Computed values

According to r2SCAN meta-GGA, Li2In3 [P4/m] has a magnetic moment per atom of 0.0 μ_B/atom.

According to DFT (PBE), KClO$_{4}$ [I$\bar{4}$2m, #121] has a ΔE$_{f}$ of -0.6 eV/atom. In experiments on KClO4 (Pnma), the formation enthalpy is -432.75 kJ/mol (298 K).

At the r2SCAN+rVV10 level, HgTa$_{7}$S$_{2}$ [P4/mmm, #123] shows a calculated band gap E$_{g}$ of 0.0 eV.

At the r2SCAN+U level, V$_{3}$Li$_{4}$O$_{8}$ [P1, #1] shows a magnetic moment per atom of 0.1 μ_B/atom.

At the r2SCAN+U+rVV10 level, CrRbF$_{3}$ [P3$_{1}$21, #152] shows a largest local moment of 3.11 μB, a μ_0M_s of 0.62 T and an energy change from FM to the most stable non-FM ordering of 12 meV per magnetic atom.

At the DFT (PBE) level, W$_{5}$P$_{4}$ [I4/m, #87] shows a cell volume per atom of 16 Å³ per atom.

According to r2SCAN meta-GGA, Fe4NiP [P4/mcc] has a largest local moment of 2.72 μB, a μ_0M_s of 1.85 T, a magnitude of the spin polarisation of the Fermi-level density of states of 56 % and an energy change from FM to the most stable non-FM ordering of 118 meV per magnetic atom.

At the r2SCAN meta-GGA level, Ga$_{4}$Cr$_{2}$Lu [I4/mmm, #139] shows a mass per unit volume of 8.10 g/cm3, an energy above the convex hull of competing phases of 38 meV atom⁻¹, a cohesive energy of the solid of 3.54 eV/atom and an electronic DOS g(E$_{F}$) of 0.31 per eV per atom.

At the PBEsol+DMFT at 600 K, paramagnetic level, LiMnBO3 [P-6] (double counting: following, kelvin: 600) shows a paramagnetic DFT+DMFT gap of 4.6 eV, a largest long-time local moment (z component, paramagnetic DMFT) of 4.8 μB and a largest equal-time local moment ⟨m_z²⟩^(1/2) from dynamical mean-field theory (DMFT) of 4.86 μB.

According to r2SCAN+rVV10, PdYBC [P4/nmm, #129] has a ΔE$_{f}$ of -0.6 eV/atom.

At the DFT (PBE) level, UBa$_{2}$O$_{5}$ [C2/c, #15] (non-spin-polarized) shows a cell volume per atom of 22 Å³ per atom.

At the r2SCAN meta-GGA level, Be$_{3}$Ni$_{2}$Hf [P6/mmm, #191] (non-spin-polarized) shows a ΔE$_{f}$ of -0.5 eV/atom.